Simulation summary

DFT-LDA run on TaCu5 (P4/mmm) finished: N(E) within ~0.2 eV of E_F = 0.497 states/eV per atom
r²SCAN+rVV10 run on ScZr2Zn6 (P6/mmm), (10-10) surface, 12.8 Å film finished: N(E) within ~0.2 eV of E_F = 0.904 states/eV per atom
r2SCAN meta-GGA run on (11-20)-oriented Sr2PdAl surface (R3m), slab thickness = 13.1 Å finished: N(E) within ~0.2 eV of E_F = 0.809 states/eV per atom
DFT-LDA run on (110)-oriented Y5IrZn4 surface (P4/mmm), slab thickness = 9.9 Å finished: N(E) within ~0.2 eV of E_F = 0.850 states/eV per atom
r²SCAN-L run on (100)-oriented MgZr2In surface (I4/mmm), slab thickness = 10.9 Å finished: N(E) within ~0.2 eV of E_F = 1.160 states/eV per atom
r2SCAN meta-GGA run on MnFe3PtPd, (110)-oriented slab, approximately 8 Å thick, indexed in the unit cell of the ordered structure finished: N(E) within ~0.2 eV of E_F = 0.594 states/eV per atom, spin polarization P close to the Fermi level = -49.73 %, maximum local spin moment = 4.085 μB
DFT (PBEsol) run on Fe5NiAl6 (Cmmm), (010) surface, 18.1 Å film finished: N(E) within ~0.2 eV of E_F = 0.909 states/eV per atom, maximum local spin moment = 1.906 μB
r²SCAN+SOC run on (10-10)-oriented PtAg5 surface (P-62m), slab thickness = 12.8 Å finished: N(E) within ~0.2 eV of E_F = 0.287 states/eV per atom
r2SCAN meta-GGA run on Nb2Co3Cu (Ama2), (010) surface, 4.1 Å film finished: N(E) within ~0.2 eV of E_F = 0.863 states/eV per atom, spin polarization P close to the Fermi level = -28.27 %, maximum local spin moment = 1.892 μB
r2SCAN meta-GGA run on Y5RuAg4, (101) film, about 10 Å thick (on the ordered crystal's own axes), with Zn for the outermost Ag finished: N(E) within ~0.2 eV of E_F = 0.715 states/eV per atom
DFT-LDA run on (101)-oriented Mg2Sc2Co surface (I4/mmm), slab thickness = 12.3 Å finished: N(E) within ~0.2 eV of E_F = 0.766 states/eV per atom, spin polarization P close to the Fermi level = 1.97 %, maximum local spin moment = 0.531 μB
DFT (PBEsol) run on (11-20)-oriented Pd2In3 surface (P-3m1), slab thickness = 6.8 Å (remark: doubtful) finished: N(E) within ~0.2 eV of E_F = 0.419 states/eV per atom
r2SCAN meta-GGA run on ZrRuRhGa (F-43m) finished: N(E) within ~0.2 eV of E_F = 0.087 states/eV per atom
r2SCAN meta-GGA run on Mn8N (Fm-3m) (remark: doubtful) finished: N(E) within ~0.2 eV of E_F = 0.685 states/eV per atom, spin polarization P close to the Fermi level = -41.30 %, maximum local spin moment = 3.323 μB
DFT (PBEsol) run on Rh2CoSe6, (100)-oriented slab, thickness ≈ 9 Å, indices referred to the ordered cell, S substituted for the outermost Se (remark: doubtful: the average over energy may be far from the value at the Fermi level itself, and can even change the other way) finished: N(E) within ~0.2 eV of E_F = 0.763 states/eV per atom
r2SCAN meta-GGA run on (0001)-oriented LaY4 surface (R-3m), slab thickness = 14.4 Å finished: N(E) within ~0.2 eV of E_F = 1.683 states/eV per atom
HSE06 hybrid DFT run on (11-20)-oriented La6Co2Pd surface (P-31m), slab thickness = 13.9 Å finished: N(E) within ~0.2 eV of E_F = 0.784 states/eV per atom
HISS run on Co8Ga (I4/mmm), (001) surface, 5.2 Å film finished: N(E) within ~0.2 eV of E_F = 0.154 states/eV per atom, spin polarization P close to the Fermi level = 17.01 %, maximum local spin moment = 2.147 μB
r²SCAN-L run on BaNiSi (P4/nmm) finished: N(E) within ~0.2 eV of E_F = 0.674 states/eV per atom
HSE12s run on (110)-oriented Pd2AuCu3 surface (P4/mmm), slab thickness = 8.6 Å finished: N(E) within ~0.2 eV of E_F = 0.178 states/eV per atom
HSE06 hybrid DFT run on TaRh2Al, (110) film, about 10 Å thick, with Sn for the outermost Al finished: N(E) within ~0.2 eV of E_F = 0.445 states/eV per atom
WC run on (110)-oriented AgInSn surface (F-43m), slab thickness = 4.7 Å finished: N(E) within ~0.2 eV of E_F = 0.507 states/eV per atom
DFT-LDA run on (100)-oriented MoSi2-type Au2Al surface, slab thickness = 10.0 Å finished: N(E) within ~0.2 eV of E_F = 0.339 states/eV per atom
DFT-LDA run on (100)-oriented Y2IrNi surface (P21/m), slab thickness = 10.4 Å finished: N(E) within ~0.2 eV of E_F = 0.576 states/eV per atom